Calculated properties

We ran r2SCAN+rVV10 + harmonic transition-state theory on rescaled r2SCAN geometries and vibrations on interstitial Cl diffusion in hexagonal V2AlC (vanadium aluminium carbide) (space group P6_3/mmc, hexagonal) (direction of highest diffusivity, in the (001) plane, exposed to Cl2 at 1 bar, treated as a dilute solid solution with no compound precipitation) (remark: not checked against measurements; one saddle of the network is mostly a move of host atoms, with an assumed prefactor) and found that its log10 permeability in atoms/(m·s) at 100 °C is -50.3, its log10 permeability in atoms/(m·s) at 400 °C is -20.2 and its log10 permeability in atoms/(m·s) at 800 °C is -6.1.